DFT results

Q: What does r2SCAN+rVV10 give for a surface N atom (bonded to 3 Si, and to Al of the adsorbate; 0.1 Å below the adsorbate-free surface's top heavy atom) beside reacted AlMe2Cl (split into CH3Al (on N), CH3 (on Si) and Cl (on Si)) on pristine β-Si3N4(10-10) (0.76 nm⁻² coverage) (remark: other products may be lower)?
A: The length of the shortest nitrogen–silicon bond is 1.79 Å, the N-Si bond length (max) is 1.80 Å and the N–Al bond length to the adsorbate is 2.22 Å.